First-principles data

IrRhSi2 (space group P21/m), under biaxial strain of +1% in the (010) plane / OFR2 (remark: doubtful: the average over energy may be far from the value at the Fermi level itself, and can even change the other way) / density of states N(E) averaged over approximately EF ± 0.2 eV: 0.325 states/eV per atom
La2CoNiC (space group P4/mmm) / DFT (PBEsol) / density of states N(E) averaged over approximately EF ± 0.2 eV: 0.578 states/eV per atom / VRH shear modulus G: 35.95 GPa / aggregate Young's modulus Y (VRH): 96.41 GPa / C11: 179.5 GPa / C12: 60.25 GPa / C13: 31.21 GPa
TiNiAl6 (space group C2/m), pressure: 10 GPa / r2SCAN+rVV10 / density of states N(E) averaged over approximately EF ± 0.2 eV: 0.364 states/eV per atom
TaW4Co4 (space group I4/mmm) / DFT (r2SCAN) / density of states N(E) averaged over approximately EF ± 0.2 eV: 1.298 states/eV per atom
Ce3ZnN (space group P4/mmm) / DFT-LDA / density of states N(E) averaged over approximately EF ± 0.2 eV: 2.373 states/eV per atom
CoPdNi2Si4 (space group Pm) / hybrid DFT (HSE06) / density of states N(E) averaged over approximately EF ± 0.2 eV: 0.157 states/eV per atom
V2W2Mo3 (space group C2/m), -2.25% biaxial strain in the (001) plane, other dimensions held / DFT (PBEsol) / density of states N(E) averaged over approximately EF ± 0.2 eV: 0.488 states/eV per atom / E_strain: 31.57 meV/atom / average in-plane stress (σxx + σyy)/2 (tensile > 0): -15.89 GPa
LaNi (space group Cmcm) / hybrid DFT (HSE06) / density of states N(E) averaged over approximately EF ± 0.2 eV: 0.621 states/eV per atom / average Fermi velocity: 5.220 10⁵ m/s
InMn2Rh3 (space group P4/mmm) / DFT (PBEsol) / density of states N(E) averaged over approximately EF ± 0.2 eV: 0.619 states/eV per atom / spin polarization near EF: 76.31 % / maximum site-projected spin moment: 3.421 μ_B
WIr2Co (space group Ama2) / WC / density of states N(E) averaged over approximately EF ± 0.2 eV: 0.708 states/eV per atom / spin polarization near EF: 0.90 % / maximum site-projected spin moment: 0.446 μ_B
W2Mo (space group Cmcm) / hybrid DFT (HSE06) / density of states N(E) averaged over approximately EF ± 0.2 eV: 0.370 states/eV per atom
CoPd5 (space group Cmmm), pressure: 2.5 GPa / r2SCAN-L / density of states N(E) averaged over approximately EF ± 0.2 eV: 1.221 states/eV per atom / spin polarization near EF: -54.97 % / maximum site-projected spin moment: 2.160 μ_B
Ga5N2PAs2 (space group R3m) / DFT (r2SCAN) / density of states N(E) averaged over approximately EF ± 0.2 eV: 0.052 states/eV per atom
CeLu2In3 (space group P4/mmm) / PBEsol+U / density of states N(E) averaged over approximately EF ± 0.2 eV: 1.508 states/eV per atom / spin polarization near EF: 46.63 % / maximum site-projected spin moment: 0.675 μ_B
EuCu2Al (space group R-3m) / WC / density of states N(E) averaged over approximately EF ± 0.2 eV: 1.120 states/eV per atom / average Fermi velocity: 2.649 10⁵ m/s / spin polarization near EF: 58.38 % / maximum site-projected spin moment: 6.691 μ_B
Zr4Ag (space group C2/m) / OFR2 / density of states N(E) averaged over approximately EF ± 0.2 eV: 1.110 states/eV per atom